Computed values

- isolated slab of 10 cation layers cleaved from bulk rutile TiO2 (P42/mnm) along the (001) plane, 2×2 cell, with 2 × (3 O replaced by 2 N) on each face per 84 Å² cell: r2SCAN+rVV10 (remark: not checked against measurements) effective coordination number in cation layer 7 (counted from the face with the higher vacuum level) 5.5, effective coordination number in cation layer 8 (counted from the face with the higher vacuum level) 5.6, effective coordination number in cation layer 9 (counted from the face with the higher vacuum level) 4.5, effective coordination number in cation layer 10 (counted from the face with the higher vacuum level) 3.9